1. WSi<sub>2</sub> in I4/mmm, complex of one W atom on an Si site and one Si vacancy: RPBE + transition-state theory with r2SCAN vibrations (remark: the same calculation in r2SCAN missed its lab check on diffusion in compounds; a lower path may exist; uses lower magnetic states in which it wasn't relaxed) lg D of the migrating defect in the [001] direction (c axis), D in cm² s⁻¹, 300 °C -28.8
2. Mo adatom on the Mo/Si-terminated (110) surface of C11b MoSi<sub>2</sub>, unreconstructed: RPBE + transition-state theory with r2SCAN vibrations (remark: the same calculation in r2SCAN missed its lab check on pure metals' adatoms; its lowest form is Mo on Si's site plus Si adatom; uses lower magnetic states in which it wasn't relaxed; this ideal face wouldn't be stable in equilibrium) log10 of the defect diffusivity along [-110] in cm²/s at 300 °C -17.8
3. the Si adatom on Si-terminated C49 ZrSi2(130), ideal cut, lowest-energy termination: RPBE + transition-state theory with r2SCAN vibrations (remark: the same calculation in r2SCAN missed its lab check on pure metals' adatoms; a lower path may exist; this ideal face wouldn't be stable in equilibrium) log10 of the defect diffusivity along [001] in cm²/s at 300 °C -8.4
4. TiSi in Pnma, paired Ti and Si vacancies: PBEsol + transition-state theory with r2SCAN vibrations (remark: the same calculation in r2SCAN missed its lab check on diffusion in compounds; the path runs obliquely to this direction) lg D of the migrating defect in the [001] direction (c axis), D in cm² s⁻¹, 300 °C -17.8